{"compound": "Ti–Sr pair (neutral atoms, isolated)", "system": "lowest-energy electronic solution found, interaction potential in units of the bare nucleus–nucleus Coulomb energy", "method": "scalar-relativistic r2SCAN", "remark": "not checked against measurements; r2SCAN's free Ti atom has a configuration that isn't the lowest in CCSD(T)", "screening function (2.6 Å apart)": -6.64e-05}
{"compound": "an isolated pair of neutral Ca and Ti atoms", "system": "lowest electronic state found, the interaction energy over the bare nuclei's repulsion", "method": "scalar-relativistic r2SCAN", "remark": "not checked against measurements; r2SCAN's free Ti atom has a configuration that isn't the lowest in CCSD(T)", "screening function (0.8 Å apart)": 0.0238, "screening function (0.9 Å apart)": 0.0169, "screening function (1 Å apart)": 0.0125, "screening function (1.1 Å apart)": 0.00904, "screening function (1.2 Å apart)": 0.00655, "screening function (1.3 Å apart)": 0.00470}
{"compound": "Ar–Rb pair (neutral atoms, isolated)", "system": "lowest-energy electronic solution found, interaction potential in units of the bare nucleus–nucleus Coulomb energy", "method": "scalar-relativistic r2SCAN", "remark": "not checked against measurements", "screening function (1.1 Å apart)": 0.0111, "screening function (1.2 Å apart)": 0.00862, "screening function (1.3 Å apart)": 0.00680, "screening function (1.4 Å apart)": 0.00540, "screening function (1.5 Å apart)": 0.00425, "screening function (1.6 Å apart)": 0.00333}
{"compound": "Cs–Bi pair (neutral atoms, isolated)", "system": "lowest-energy electronic solution found, interaction potential in units of the bare nucleus–nucleus Coulomb energy", "method": "scalar-relativistic r2SCAN", "remark": "not checked against measurements", "screening function (0.9 Å apart)": 0.00863, "screening function (1 Å apart)": 0.00617, "screening function (1.1 Å apart)": 0.00446}
{"compound": "Sr–Hg pair (neutral atoms, isolated)", "system": "lowest-energy electronic solution found, interaction potential in units of the bare nucleus–nucleus Coulomb energy", "method": "scalar-relativistic r2SCAN", "remark": "not checked against measurements", "screening function (0.35 Å apart)": 0.0824, "screening function (0.4 Å apart)": 0.0650, "screening function (0.45 Å apart)": 0.0514, "screening function (0.5 Å apart)": 0.0406, "screening function (0.6 Å apart)": 0.0264, "screening function (0.7 Å apart)": 0.0181}
{"compound": "Si–As pair (neutral atoms, isolated)", "system": "lowest-energy electronic solution found, interaction potential in units of the bare nucleus–nucleus Coulomb energy", "method": "scalar-relativistic r2SCAN", "remark": "not checked against measurements", "screening function (0.2 Å apart)": 0.264, "screening function (0.25 Å apart)": 0.206, "screening function (0.3 Å apart)": 0.161, "screening function (0.35 Å apart)": 0.127, "screening function (0.4 Å apart)": 0.102, "screening function (0.45 Å apart)": 0.0837}
{"compound": "Si–Cl pair (neutral atoms, isolated)", "system": "lowest-energy electronic solution found, interaction potential in units of the bare nucleus–nucleus Coulomb energy", "method": "scalar-relativistic r2SCAN", "remark": "not checked against measurements", "screening function (1.5 Å apart)": 0.00112, "screening function (1.6 Å apart)": -0.000273, "screening function (1.8 Å apart)": -0.00190}
{"compound": "Y–Os pair (neutral atoms, isolated)", "system": "lowest-energy electronic solution found, interaction potential in units of the bare nucleus–nucleus Coulomb energy", "method": "scalar-relativistic r2SCAN", "remark": "not checked against measurements", "screening function (0.35 Å apart)": 0.0820, "screening function (0.4 Å apart)": 0.0644, "screening function (0.45 Å apart)": 0.0509, "screening function (0.5 Å apart)": 0.0400, "screening function (0.6 Å apart)": 0.0254, "screening function (0.7 Å apart)": 0.0170}
{"compound": "an isolated pair of neutral Na and Kr atoms", "system": "lowest electronic state found, the interaction energy over the bare nuclei's repulsion", "method": "scalar-relativistic r2SCAN", "remark": "not checked against measurements", "screening function (3 Å apart)": 6.44e-05, "screening function (3.25 Å apart)": 3.95e-05, "screening function (3.5 Å apart)": 2.32e-05}
{"compound": "an isolated pair of neutral Zn and Ga atoms", "system": "lowest electronic state found, the interaction energy over the bare nuclei's repulsion", "method": "scalar-relativistic r2SCAN", "remark": "not checked against measurements", "screening function (2 Å apart)": 9.5e-05, "screening function (2.2 Å apart)": -2.42e-05, "screening function (2.4 Å apart)": -7.69e-05}
{"compound": "an isolated pair of neutral Cr and Rb atoms", "system": "lowest electronic state found, the interaction energy over the bare nuclei's repulsion", "method": "scalar-relativistic r2SCAN", "remark": "not checked against measurements", "screening function (2 Å apart)": 0.000419, "screening function (2.2 Å apart)": 0.000224, "screening function (2.4 Å apart)": 9.95e-05, "screening function (2.6 Å apart)": 1.32e-05, "screening function (2.8 Å apart)": -4.78e-05}
{"compound": "an isolated pair of neutral As and Ru atoms", "system": "lowest electronic state found, the interaction energy over the bare nuclei's repulsion", "method": "scalar-relativistic r2SCAN", "remark": "not checked against measurements", "screening function (0.3 Å apart)": 0.130, "screening function (0.35 Å apart)": 0.101, "screening function (0.4 Å apart)": 0.0807, "screening function (0.45 Å apart)": 0.0658, "screening function (0.5 Å apart)": 0.0525, "screening function (0.6 Å apart)": 0.0333}
{"compound": "V–La pair (neutral atoms, isolated)", "system": "lowest-energy electronic solution found, interaction potential in units of the bare nucleus–nucleus Coulomb energy", "method": "scalar-relativistic r2SCAN", "remark": "not checked against measurements", "screening function (0.3 Å apart)": 0.129, "screening function (0.35 Å apart)": 0.101, "screening function (0.4 Å apart)": 0.0817, "screening function (0.45 Å apart)": 0.0662, "screening function (0.5 Å apart)": 0.0528, "screening function (0.6 Å apart)": 0.0340}
{"compound": "Cl–Ar pair (neutral atoms, isolated)", "system": "lowest-energy electronic solution found, interaction potential in units of the bare nucleus–nucleus Coulomb energy", "method": "scalar-relativistic r2SCAN", "remark": "not checked against measurements", "screening function (0.15 Å apart)": 0.366, "screening function (0.2 Å apart)": 0.281, "screening function (0.25 Å apart)": 0.223, "screening function (0.3 Å apart)": 0.185, "screening function (0.35 Å apart)": 0.151, "screening function (0.4 Å apart)": 0.122}
{"compound": "Zr–Te pair (neutral atoms, isolated)", "system": "lowest-energy electronic solution found, interaction potential in units of the bare nucleus–nucleus Coulomb energy", "method": "scalar-relativistic r2SCAN", "remark": "not checked against measurements", "screening function (0.35 Å apart)": 0.0960, "screening function (0.4 Å apart)": 0.0753, "screening function (0.45 Å apart)": 0.0605, "screening function (0.5 Å apart)": 0.0499, "screening function (0.6 Å apart)": 0.0347, "screening function (0.7 Å apart)": 0.0238}
{"compound": "Mg–Ga pair (neutral atoms, isolated)", "system": "lowest-energy electronic solution found, interaction potential in units of the bare nucleus–nucleus Coulomb energy", "method": "scalar-relativistic r2SCAN", "remark": "not checked against measurements", "screening function (0.2 Å apart)": 0.266, "screening function (0.25 Å apart)": 0.211, "screening function (0.3 Å apart)": 0.166, "screening function (0.35 Å apart)": 0.131, "screening function (0.4 Å apart)": 0.105, "screening function (0.45 Å apart)": 0.0844}
{"compound": "Fe–Hg pair (neutral atoms, isolated)", "system": "lowest-energy electronic solution found, interaction potential in units of the bare nucleus–nucleus Coulomb energy", "method": "scalar-relativistic r2SCAN", "remark": "not checked against measurements", "screening function (1.4 Å apart)": 0.00154, "screening function (1.5 Å apart)": 0.00109, "screening function (1.6 Å apart)": 0.000760, "screening function (1.8 Å apart)": 0.000346, "screening function (2 Å apart)": 0.000136, "screening function (2.2 Å apart)": 3.55e-05}
{"compound": "He–Sn pair (neutral atoms, isolated)", "system": "lowest-energy electronic solution found, interaction potential in units of the bare nucleus–nucleus Coulomb energy", "method": "scalar-relativistic r2SCAN", "remark": "not checked against measurements", "screening function (0.8 Å apart)": 0.0310, "screening function (0.9 Å apart)": 0.0223, "screening function (1 Å apart)": 0.0158, "screening function (1.1 Å apart)": 0.0112, "screening function (1.2 Å apart)": 0.00792, "screening function (1.3 Å apart)": 0.00562}
{"compound": "an isolated pair of neutral Na and Au atoms", "system": "lowest electronic state found, the interaction energy over the bare nuclei's repulsion", "method": "scalar-relativistic r2SCAN", "remark": "not checked against measurements", "screening function (0.25 Å apart)": 0.165, "screening function (0.3 Å apart)": 0.127, "screening function (0.35 Å apart)": 0.0997, "screening function (0.4 Å apart)": 0.0798, "screening function (0.45 Å apart)": 0.0644, "screening function (0.5 Å apart)": 0.0521}
{"compound": "an isolated pair of neutral Na and Nb atoms", "system": "lowest electronic state found, the interaction energy over the bare nuclei's repulsion", "method": "scalar-relativistic r2SCAN", "remark": "not checked against measurements", "screening function (0.5 Å apart)": 0.0711, "screening function (0.6 Å apart)": 0.0473, "screening function (0.7 Å apart)": 0.0320, "screening function (0.8 Å apart)": 0.0227, "screening function (0.9 Å apart)": 0.0168, "screening function (1 Å apart)": 0.0128}
{"compound": "an isolated pair of neutral Zn and Y atoms", "system": "lowest electronic state found, the interaction energy over the bare nuclei's repulsion", "method": "scalar-relativistic r2SCAN", "remark": "not checked against measurements", "screening function (2 Å apart)": 0.000296, "screening function (2.2 Å apart)": 0.000120, "screening function (2.4 Å apart)": 2.35e-05, "screening function (2.6 Å apart)": -2.07e-05, "screening function (2.8 Å apart)": -4.48e-05}
{"compound": "an isolated pair of neutral Hg and Pb atoms", "system": "lowest electronic state found, the interaction energy over the bare nuclei's repulsion", "method": "scalar-relativistic r2SCAN", "remark": "not checked against measurements; lacks spin-orbit coupling, which matters here", "screening function (1.2 Å apart)": 0.00224, "screening function (1.3 Å apart)": 0.00160, "screening function (1.4 Å apart)": 0.00113, "screening function (1.5 Å apart)": 0.000788, "screening function (1.6 Å apart)": 0.000547, "screening function (1.8 Å apart)": 0.000255}
{"compound": "H–Si pair (neutral atoms, isolated)", "system": "lowest-energy electronic solution found, interaction potential in units of the bare nucleus–nucleus Coulomb energy", "method": "scalar-relativistic r2SCAN", "remark": "not checked against measurements", "screening function (0.6 Å apart)": 0.104, "screening function (0.7 Å apart)": 0.0719, "screening function (0.8 Å apart)": 0.0458, "screening function (0.9 Å apart)": 0.0252, "screening function (1 Å apart)": 0.00955, "screening function (1.1 Å apart)": -0.00214}